CoAm2(SO4)2(TeO3)2 (P-1) was studied in r2SCAN+U, where its shortest S–O bond length equals 1.47 angstrom, its shortest Te–O bond length equals 1.88 angstrom, its shortest Co–O bond length equals 2.07 angstrom and its shortest Am–O bond length equals 2.35 angstrom.
silicon disulfide (C2) was studied in r2SCAN+rVV10, where its shortest Si–S bond length equals 2.12 angstrom.
Eu2PdAuIn4 (Amm2) was studied in r2SCAN meta-GGA, where its shortest Pd–In bond length equals 2.79 angstrom, its shortest Au–In bond length equals 2.83 angstrom, its shortest Eu–Pd bond length equals 3.07 angstrom and its shortest Eu–Au bond length equals 3.12 angstrom.
Ag3TeS3 (P21/m) was studied in r2SCAN meta-GGA, where its shortest Ag–S bond length equals 2.44 angstrom and its shortest Te–S bond length equals 2.48 angstrom.
Within r2SCAN+rVV10, Ca2GeSe4 (P21) is found to have a shortest Ge–Se bond length of 2.34 angstrom and a shortest Ca–Se bond length of 2.98 angstrom.
Within r2SCAN+U, LiCrV(P2O7)2 (P1) is found to have a shortest P–O bond length of 1.49 angstrom, a shortest V–O bond length of 1.85 angstrom, a shortest Li–O bond length of 1.92 angstrom and a shortest Cr–O bond length of 1.95 angstrom.
Within r2SCAN meta-GGA, TiNb2In (P4/mmm) is found to have a NN Nb–Nb separation of 2.83 angstrom and a shortest Ti–In bond length of 2.83 angstrom.
Within r2SCAN meta-GGA, Cm2PN4 (Pnma) is found to have a shortest P–N bond length of 1.62 angstrom and a minimum Cm–N interatomic distance of 2.27 angstrom.
AgRhSe2 (P63/mmc) was studied in r2SCAN meta-GGA, where its shortest Ag–Se bond length equals 2.49 angstrom and its shortest Rh–Se bond length equals 2.49 angstrom.
Ca2ScPt4Ga3 (P-4m2) was studied in r2SCAN meta-GGA, where its shortest Pt–Ga bond length equals 2.50 angstrom, its shortest Sc–Pt bond length equals 2.65 angstrom and its shortest Ca–Ga bond length equals 3.16 angstrom.
Within r2SCAN meta-GGA, CrNi5 (P-62m) is found to have a NN Ni–Ni separation of 2.45 angstrom and a shortest Cr–Ni bond length of 2.49 angstrom.
CsSiH5 (Imma) was studied in r2SCAN meta-GGA, where its shortest Si–H bond length equals 1.54 angstrom and its shortest Cs–H bond length equals 2.95 angstrom.
L10 TiGa (P4/mmm) was studied in r2SCAN meta-GGA, where its shortest Ti–Ga bond length equals 2.79 angstrom.
K3Nd(PO4)2 (P21/m) was studied in r2SCAN meta-GGA, where its shortest P–O bond length equals 1.52 angstrom, its shortest Nd–O bond length equals 2.35 angstrom and its shortest K–O bond length equals 2.66 angstrom.
Within r2SCAN meta-GGA, Ba2Sr3Zn7 (P-62m) is found to have a NN Zn–Zn separation of 2.52 angstrom, a shortest Sr–Zn bond length of 3.31 angstrom and a shortest Ba–Zn bond length of 3.58 angstrom.
In(SH)S (Pmn21) was studied in r2SCAN meta-GGA, where its shortest H–S bond length equals 1.38 angstrom and its shortest In–S bond length equals 2.54 angstrom.